DFT results

Cl solute at the Σ5 (310)[001] STGB in bcc Mo, areal solute density 1.27 atoms/nm²; DFT (PBEsol) (remark: the same calculation in r2SCAN missed its lab check); lowest segregation energy E$_{seg}$,min with respect to the most stable solute site in bulk Mo (negative if bound): -1.56 eV